First-principles data

formula  case  functional  remark  oxygen–oxygen bond length [Å]  ω_max of the defect (harmonic, host fixed) [cm-1]  mean atoms-in-molecules (AIM) charge of that oxygen [e]
+2 charged peroxide defect (self-trapped holes) in melt-quenched amorphous InGaZnO4 (3 K/ps)  charge +2, as a peroxide ion, with O bonded to In at 2.13 Å, In at 2.19 Å, and O bonded to In at 2.07 Å, In at 2.12 Å  r²SCAN  a learned potential made the glass; the holes would rather be in the valence band  1.515  859  -0.70